DFT (r2SCAN) run on LaB8 (space group P6/mmm, No. 191) finished: N(E) within ~0.4 eV of E_F = 0.364 states/eV per atom
DFT (PBEsol) run on NaTi2TaO6 (space group R-3) finished: N(E) within ~0.4 eV of E_F = 0.492 states/eV per atom, modulus of rigidity (Hill average) = 57.80 GPa, aggregate Young's modulus Y (VRH) = 149.8 GPa, second-order elastic constant C11 = 220.4 GPa, second-order elastic constant C12 = 68.85 GPa, second-order elastic constant C13 = 76.23 GPa
DFT (PBEsol) run on YLa2Mg5 (space group C2/m, No. 12), hafnium replacing yttrium (Hf_Y), 1 in every 4 substituted finished: N(E) within ~0.4 eV of E_F = 0.857 states/eV per atom
r2SCAN+rVV10 run on Sn2Au2Sb (space group Cmc21, No. 36), lead replacing tin (Pb_Sn) (next to 3 Au and 1 Sb), 1 in every 12 substituted finished: N(E) within ~0.4 eV of E_F = 0.381 states/eV per atom
hybrid DFT (HSE06) run on In3Ga2Te5 (space group C2/m), Sb substituting for In (site 1 of 2), 11.1% Sb finished: N(E) within ~0.4 eV of E_F = 0.354 states/eV per atom
DFT (r2SCAN) run on W2Mo2GeSi7 (space group Cm), neutral Mo vacancy, 36-atom cell finished: N(E) within ~0.4 eV of E_F = 0.123 states/eV per atom
DFT (PBEsol) run on Ru5Nb3B2 (space group P4/mbm, No. 127), phosphorus replacing boron (P_B), 1 in every 8 substituted finished: N(E) within ~0.4 eV of E_F = 0.462 states/eV per atom
HISS run on anti-CdI2-type Ti2O, sulfur replacing oxygen (S_O), 1 in every 9 substituted finished: N(E) within ~0.4 eV of E_F = 0.244 states/eV per atom
optB88-vdW run on Ni9Ge2As (space group P4/mmm, No. 123) (remark: doubtful: the average over energy may be far from the value at the Fermi level itself, and can even change the other way) finished: N(E) within ~0.4 eV of E_F = 0.641 states/eV per atom
BEEF-vdW run on B13C2 (space group R-3m, No. 166) finished: N(E) within ~0.4 eV of E_F = 0.224 states/eV per atom
hybrid DFT (HSE06) run on Ag3PdHf2 (space group P4mm, No. 99), neutral vacant hafnium site (Va_Hf) (next to 9 Ag and 1 Pd), 24-site supercell finished: N(E) within ~0.4 eV of E_F = 0.335 states/eV per atom
SCAN+rVV10 run on InSbSe4 (space group P2/m, No. 10), bromine replacing selenium (Br_Se) (next to 2 In, 1 Sb and 1 Se), 1 in every 16 substituted (remark: doubtful: it relaxed to a cell whose proportions differ from the given one's by over 8%) finished: N(E) within ~0.4 eV of E_F = 0.243 states/eV per atom
r2SCAN+rVV10 run on CuAu-type PtNi, vanadium replacing platinum, 1 in every 16 substituted (remark: doubtful) finished: N(E) within ~0.4 eV of E_F = 1.012 states/eV per atom, degree of spin polarisation around E_F = -57.56 %, total magnetic moment per cell = 16.52 μB, maximum site-projected spin moment = 1.528 μB
hybrid DFT (HSE06) run on β′-Mg9Si5, gold replacing magnesium (Au_Mg) (4-fold site), 1 in every 18 substituted finished: N(E) within ~0.4 eV of E_F = 0.189 states/eV per atom
DFT (LDA) run on InCuPdRh (space group F-43m, No. 216) finished: N(E) within ~0.4 eV of E_F = 0.325 states/eV per atom
DFT (r2SCAN) run on SnAu2Ag (space group Cmc21, No. 36) finished: N(E) within ~0.4 eV of E_F = 0.350 states/eV per atom